DFT-r2SCAN gives a complex of P at the N position and In at the Ga position in wurtzite GaN a pairing energy for In_{Ga}^× + P_{N}^• → (In_{Ga}-P_{N})^• (positive if bound) of -0.23 eV and a pairing energy for In_{Ga}^× + P_{N}^× → (In_{Ga}-P_{N})^× (positive if bound) of -0.25 eV.
r2SCAN+rVV10 gives the (110) surface of La3Se4 (I-43d) (ending in half a plane of Se over La) a specific surface energy of 0.96 J/m2.
DFT-HSE06 predicts that the (100) surface of Ga7AlP8 (F-43m) (ending in half a plane of Ga over 4 P, from the bulk band edges) has an ionization energy of 5.34 eV.
r2SCAN+rVV10 gives a self-trapped hole (STH) in As3Cd2Ge2P (C2) (remark: no self-trapped carrier was found) a polaron stabilization energy of 0.00 eV.
DFT-r2SCAN gives the (0001) surface of Sr9Sn3O2 (P-3m1) (ending in Sr3Sn over O, Sr3Sn and O) a computed surface band gap of 0.00 eV.
r2SCAN with HSE06 band edges predicts that a S-on-As antisite defect in AsCuGeS (R3m) (in the growth that favours it most) (remark: further charges may be stable) has a ΔH_f (E_F = E_VBM + E_g/2) of 1.11 eV.
DFT-HSE06 gives a random alloy of Y0.7Sc1.3Si2O7 (C2/m) (remark: The cell didn't keep the structure that is given, since the atoms of one kind of site moved 0.12 Å together, so its values are those of a distorted form) a computed band-gap energy (incl. SOC) of 6.41 eV and a computed smallest valence-to-conduction band separation at the same k-point of 6.64 eV.
DFT-HSE06 gives the AsCaSbSrZn(130) surface (Cmc2_1) (top layer Ca, then Zn, from the bulk band edges) an electron affinity (EA) of 2.29 eV.
r2SCAN+U predicts that a substitutionally disordered alloy of CaV0.25Rh0.75O3 (Pnma) has a ⟨d_NN(V–O)⟩ of 1.90 Å and a ⟨d_NN(Rh–O)⟩ of 2.01 Å.
DFT-r2SCAN predicts that Ba3Te2O9 (P63/mmc) has an E_hull of 0.0 meV/atom, a cohesion energy of 4.74 eV atom⁻¹, a D_calc of 6.27 g cm⁻³ and a DFT+SOC formation energy of -2.147 eV atom⁻¹.
DFT-HSE06 predicts that the (100) surface of NH4V(NH3)O(PO4) (P21) (ending in H over H and H, from the bulk band edges) has an electron affinity (EA) of 1.36 eV.
DFT-r2SCAN gives the (121) surface of Cu4Si (I4/m) (ending in Cu4Si over Cu4Si) a specific surface energy of 1.33 J/m2.